At the GGA-PBEsol level, tetragonal zirconium oxide shows a highest Gamma-point phonon wavenumber of the calculated cell of 639.6 1/cm. At the HSE level, Cs₂CdSe₂ (Ibam) shows a highest Gamma-point phonon wavenumber of the calculated cell of 183.8 1/cm. At the HSEsol level, rock salt cadmium(II) sulfide (Fm3̄m) shows a highest Gamma-point phonon wavenumber of the calculated cell of 263.5 1/cm. At the HISS level, ordered Na₁.₇₅Li₀.₂₅O (Imm2) shows a highest Gamma-point phonon wavenumber of the calculated cell of 448.4 1/cm and a ΔH_mix relative to Li₂O (P42/mnm) and Na₂O (P42/mnm) of 26.33 meV atom⁻¹. At the PET-MAD-S 1.6 (machine-learned potential) level, InGaAlBN₄ (I4̄) shows a highest Gamma-point phonon wavenumber of the calculated cell of 776.7 1/cm. According to HSE, Mg₂Hg₂Se₃S (Pm) has a highest Gamma-point phonon wavenumber of the calculated cell of 332.2 1/cm and a ΔH_mix relative to MgHgSe₂ (Pmn21) and MgHgS₂ (Pmn21) of 14.94 meV atom⁻¹. At the r²SCAN level, Na3BiSb2Te6 (C2/m) shows a highest Gamma-point phonon wavenumber of the calculated cell of 157.9 1/cm and a ΔH_mix relative to NaBiTe₂ (R3̄m) and NaSbTe₂ (R3̄m) of 0.790 meV atom⁻¹. At the rev-vdW-DF2 level, LiCuGa2S4 (I-4) shows a highest Gamma-point phonon wavenumber of the calculated cell of 414.3 1/cm. According to WC, CdHgSeS (Cc) has a highest Gamma-point phonon wavenumber of the calculated cell of 283.6 1/cm. At the Stillinger-Weber (force field) level, Cd3SeTe2 (I-4m2) shows a highest Gamma-point phonon wavenumber of the calculated cell of 238.8 1/cm. At the r²SCAN level, disodium peroxide (C2/m) shows a highest Gamma-point phonon wavenumber of the calculated cell of 849.9 1/cm. At the HSE level, SrCa₃Au₂Sb₂ (P4̄m2) shows a highest Gamma-point phonon wavenumber of the calculated cell of 212.4 1/cm and a ΔH_mix relative to Sr₂AuSb (Fm3̄m) and Ca₂AuSb (Fm3̄m) of 7.987 meV atom⁻¹. At the rVV10 level, Al4Se3SH4 (P1) (remark: doubtful: the cell may not be fully relaxed) shows a highest Gamma-point phonon wavenumber of the calculated cell of 4275 1/cm. According to LDA, CsKAgSb (Ama2) has a highest Gamma-point phonon wavenumber of the calculated cell of 204.4 1/cm. According to r²SCAN, ordered Sr₀.₅Ca₁.₅As (Immm) has a highest Gamma-point phonon wavenumber of the calculated cell of 231.4 1/cm and a ΔH_mix relative to Sr₂As (I4/mmm) and Ca₂As (I4/mmm) of 60.51 meV atom⁻¹. At the r2SCAN+D3(BJ) level, BeZnAt4 (C2) shows a highest Gamma-point phonon wavenumber of the calculated cell of 399.0 1/cm and a ΔH_mix relative to BeAt₂ (Ibam) and ZnAt₂ (Ibam) of 7.270 meV atom⁻¹. According to GGA-PBEsol, yttrium oxyselenide (I4/mmm) has a highest Gamma-point phonon wavenumber of the calculated cell of 623.5 1/cm. At the LDA level, In2GeS (I-42d) shows a highest Gamma-point phonon wavenumber of the calculated cell of 251.8 1/cm. At the r²SCAN level, Sn₂GeS₃ (Cm) (remark: doubtful: it relaxed to a cell whose proportions differ from the given one's by over 8%) shows a highest Gamma-point phonon wavenumber of the calculated cell of 259.8 1/cm. At the GGA-PBEsol level, tin(IV) sulfide (I4̄2d) shows a highest Gamma-point phonon wavenumber of the calculated cell of 347.4 1/cm. According to MACE-MPA-0 (machine-learned potential), FeBe₃ (P4/mmm) ([110] axis strained uniaxially by +1.6%) (remark: not the ground state) has a highest Gamma-point phonon wavenumber of the calculated cell of 571.5 1/cm, a strain energy of 1.223 meV atom⁻¹ and a uniaxial stress (+ tensile, − compressive) of 2.891 GPa. According to r²SCAN, K₂MgGeSe₂S₂ (C2) has a highest Gamma-point phonon wavenumber of the calculated cell of 379.6 1/cm and a ΔH_mix relative to K₂MgGeSe₄ (I4̄2m) and K₂MgGeS₄ (I4̄2m) of 5.341 meV atom⁻¹. According to SevenNet-l3i5 (machine-learned potential), ordered Fe₂Sb₀.₂₅As₀.₇₅ (I4mm) (remark: doubtful: it relaxed to a cell whose proportions differ from the given one's by over 8%) has a highest Gamma-point phonon wavenumber of the calculated cell of 254.6 1/cm and a ΔH_mix relative to Fe₂As (P4/nmm) and Fe₂Sb (P4/nmm) of 4.650 meV atom⁻¹. According to r²SCAN, gallium(III) antimonide has a highest Gamma-point phonon wavenumber of the calculated cell of 223.9 1/cm. According to MACE-MPA-0+D3(BJ) (machine-learned potential), Zr3S4Se2 (P31m) has a highest Gamma-point phonon wavenumber of the calculated cell of 306.0 1/cm. At the MACE-MPA-0 (machine-learned potential) level, InGe₂ (C2/m) shows a highest Gamma-point phonon wavenumber of the calculated cell of 126.4 1/cm. At the r²SCAN level, Li₂SOH₂ (Pmn2₁) (remark: doubtful: two programs disagree under PBEsol) shows a highest Gamma-point phonon wavenumber of the calculated cell of 3728 1/cm. At the Stillinger-Weber (force field) level, Cd₂HgS₂Se (Cm) shows a highest Gamma-point phonon wavenumber of the calculated cell of 364.9 1/cm. According to GGA-PBEsol, LaAgTe₂ (P4̄2₁m) (in the TbAgTe₂ lattice) has a highest Gamma-point phonon wavenumber of the calculated cell of 187.1 1/cm. At the SevenNet-l3i5 (machine-learned potential) level, NiO (R-3m) (-1.5% uniaxial strain along [11-20]) shows a highest Gamma-point phonon wavenumber of the calculated cell of 390.8 1/cm, a strain energy of 1.317 meV atom⁻¹ and a uniaxial stress (+ tensile, − compressive) of -2.967 GPa. At the r²SCAN level, Ga3Al2Bi2Sb3 (C2) shows a highest Gamma-point phonon wavenumber of the calculated cell of 304.1 1/cm and a ΔH_mix relative to Ga₃Al₂Sb₅ (C2) and Ga₃Al₂Bi₅ (C2) of 6.187 meV atom⁻¹. According to PET-OMAD-S (machine-learned potential), La₂Lu₃ZrGa₄ (C222) has a highest Gamma-point phonon wavenumber of the calculated cell of 213.1 1/cm and a ΔH_mix relative to LaLu₂Ga₂ (I4/mmm) and LaZr₂Ga₂ (I4/mmm) of 28.71 meV atom⁻¹.